Simulation summary

ScAsTe (space group #62); r2SCAN meta-GGA; mass density: 6.09 g/cc; E_hull (compound itself excluded from the hull): 53 meV/atom; E_coh: 4.16 eV atom⁻¹
NaGe2VO6 (space group C2/c); r2SCAN+U; mass density: 4.52 g/cc; E_hull (compound itself excluded from the hull): -21 meV/atom
ZrGa₂Al₂C₄ (zirconium gallium aluminum carbide) (space group #164), nonmagnetic calculation; r2SCAN meta-GGA; mass density: 5.05 g/cc; E_coh: 5.57 eV atom⁻¹; DOS(E_F): 0.098 per eV per atom
FeO (iron oxide) (space group #15); r2SCAN+U+rVV10; mass density: 5.86 g/cc; E_hull (compound itself excluded from the hull): 2 meV/atom [expt.: FeO (cubic, Fm-3m): density 5700 kg/m³ (298 K)]
Ag-Au compound Ag₇Au₂ (space group #162); r2SCAN meta-GGA; mass density: 12.24 g/cc; E_hull (compound itself excluded from the hull): 14 meV/atom; E_coh: 3.03 eV atom⁻¹; DOS(E_F): 0.26 per eV per atom
Ga₂Se₅ (gallium selenide) (space group #12); rev-vdW-DF2; mass density: 5.08 g/cc; E_hull (compound itself excluded from the hull): 20 meV/atom
Ti3Bi (space group Cmcm); r2SCAN meta-GGA; mass density: 7.78 g/cc; E_hull (compound itself excluded from the hull): 38 meV/atom; E_coh: 4.24 eV atom⁻¹; DOS(E_F): 0.89 per eV per atom
HfGeTe₃ (space group #62); r2SCAN+rVV10; mass density: 6.65 g/cc; E_coh: 4.23 eV atom⁻¹
Nb₆C₅ (niobium carbide) (space group #47); r2SCAN meta-GGA; mass density: 7.71 g/cc; E_hull (compound itself excluded from the hull): 63 meV/atom; E_coh: 7.61 eV atom⁻¹; DOS(E_F): 0.29 per eV per atom
Rb₃NbTe₂Se₂ (space group #62); r2SCAN+rVV10; mass density: 4.14 g/cc; E_hull (compound itself excluded from the hull): -3 meV/atom; E_coh: 3.63 eV atom⁻¹
Ti3Ta2C4 (space group C2/m); r2SCAN meta-GGA; mass density: 8.78 g/cc; E_hull (compound itself excluded from the hull): 8 meV/atom; E_coh: 7.63 eV atom⁻¹; DOS(E_F): 0.26 per eV per atom
rock-salt SrO; r2SCAN meta-GGA; mass density: 5.01 g/cc; E_coh: 5.29 eV atom⁻¹ [expt.: density 5.1 g/cm³ (cubic, 298 K), cohesive energy 5.205 eV per atom]
ordered Mg₀.₇₅Hg₀.₂₅Se (space group #215); r2SCAN+rVV10; mass density: 4.58 g/cc; E_hull (compound itself excluded from the hull): 31 meV/atom; E_coh: 3.26 eV atom⁻¹
Y₃IrGa₃Ge₂ (yttrium iridium gallium germanide) (space group #189); r2SCAN meta-GGA; mass density: 7.66 g/cc; E_hull (compound itself excluded from the hull): -30 meV/atom; E_coh: 4.87 eV atom⁻¹; DOS(E_F): 0.22 per eV per atom
Ga₆Ge₅ (gallium germanide) (space group #167); r2SCAN meta-GGA; mass density: 5.85 g/cc; E_hull (compound itself excluded from the hull): 69 meV/atom; E_coh: 3.24 eV atom⁻¹
Ti₃InO (titanium indium oxide) (space group #221); r2SCAN meta-GGA; mass density: 6.14 g/cc; E_hull (compound itself excluded from the hull): 52 meV/atom; E_coh: 5.10 eV atom⁻¹; DOS(E_F): 0.64 per eV per atom
Pa15TaN16 (space group Im-3m), no spin; r2SCAN meta-GGA; mass density: 13.59 g/cc; E_coh: 7.31 eV atom⁻¹; DOS(E_F): 0.434 per eV per atom
Y₃CrC₃ (yttrium chromium carbide) (space group #63); r2SCAN+rVV10; mass density: 5.22 g/cc; E_hull (compound itself excluded from the hull): -15 meV/atom; E_coh: 6.14 eV atom⁻¹; DOS(E_F): 0.32 per eV per atom
GaNbO₃ (gallium niobium oxide) (space group #148); r2SCAN+rVV10; mass density: 4.46 g/cc; E_hull (compound itself excluded from the hull): 209 meV/atom; E_coh: 5.86 eV atom⁻¹
CaMn₃(P₂O₇)₂ (space group #14); r2SCAN+U; mass density: 3.51 g/cc; E_hull (compound itself excluded from the hull): 10 meV/atom
ZrNiBi (space group F-43m); r2SCAN+rVV10; mass density: 9.93 g/cc; E_hull (compound itself excluded from the hull): 80 meV/atom; E_coh: 4.87 eV atom⁻¹; DOS(E_F): 0.64 per eV per atom
Th₂S₃ (thorium sulfide) (space group #12); r2SCAN+rVV10; mass density: 6.87 g/cc; E_hull (compound itself excluded from the hull): 187 meV/atom; E_coh: 6.46 eV atom⁻¹; DOS(E_F): 0.64 per eV per atom [expt.: Th2S3 (Pnma): density 7.87 g/cm³ (given as specific gravity)]
chalcopyrite CuGaTe₂; r2SCAN+rVV10; mass density: 6.00 g/cc; E_hull (compound itself excluded from the hull): -33 meV/atom; E_coh: 3.36 eV atom⁻¹ [expt.: density 5.99 g/cm³ (chalcopyrite), cohesive energy 3.239 eV per atom (heat of atomization)]
Re-Fe compound Re₃Fe (space group #139); r2SCAN meta-GGA; mass density: 18.27 g/cc; E_hull (compound itself excluded from the hull): 112 meV/atom; E_coh: 6.71 eV atom⁻¹; DOS(E_F): 0.55 per eV per atom
In₄Zr₁₆CN₁₂ (space group #186), nonmagnetic calculation; r2SCAN meta-GGA; mass density: 7.30 g/cc; E_coh: 6.48 eV atom⁻¹; DOS(E_F): 0.212 per eV per atom
NiRhSb₆ (nickel rhodium antimonide) (space group #12); r2SCAN+rVV10; mass density: 7.57 g/cc; E_hull (compound itself excluded from the hull): 27 meV/atom; E_coh: 3.71 eV atom⁻¹; DOS(E_F): 0.36 per eV per atom
Sc₅Hf₃N₈ (scandium hafnium nitride) (space group #166); GGA-PBEsol; mass density: 8.08 g/cc; E_hull (compound itself excluded from the hull): -6 meV/atom; DOS(E_F): 0.20 per eV per atom
La₃IrCl₃ (lanthanum iridium chloride) (space group #214); r2SCAN+rVV10; mass density: 5.70 g/cc; E_hull (compound itself excluded from the hull): 12 meV/atom; E_coh: 5.43 eV atom⁻¹; DOS(E_F): 0.49 per eV per atom
As₂Se₃ (space group #12); r2SCAN+rVV10; mass density: 5.31 g/cc; E_hull (compound itself excluded from the hull): 14 meV/atom; E_coh: 2.97 eV atom⁻¹ [expt.: As2Se3 (amorphous): density 4.55 g/cm³; As2Se3 (phase not stated): cohesive energy 2.93 eV per atom (heats of formation)]
Te₃SeO₈ (space group #2); r2SCAN+rVV10; mass density: 5.60 g/cc; E_hull (compound itself excluded from the hull): -6 meV/atom; E_coh: 3.79 eV atom⁻¹
Ge₂As₂Te₅ (space group #164); rev-vdW-DF2; mass density: 6.25 g/cc; E_hull (compound itself excluded from the hull): 7 meV/atom [expt.: density 6.3 g/cm³ (trigonal, X-ray density)]
Ba4AgAuO6 (space group Cmcm); r2SCAN meta-GGA; mass density: 7.17 g/cc; E_hull (compound itself excluded from the hull): -19 meV/atom; E_coh: 4.72 eV atom⁻¹